CH3CH(CH3)NCHC adsorbed on the Si-terminated CoSi2(111) surface was studied in optB88-vdW//rev-vdW-DF2 (remark: the same calculation in rev-vdW-DF2 missed its lab check), where its formation energy E_f with respect to gaseous CH4, NH3 and H2 equals 4.40 eV.
CHCHCCH adsorbed on Rh(111) was studied in optB88-vdW//rev-vdW-DF2 (remark: the same calculation in rev-vdW-DF2 missed its lab check), where its ΔEf [CH4(g)/H2(g) reference] equals 3.95 eV.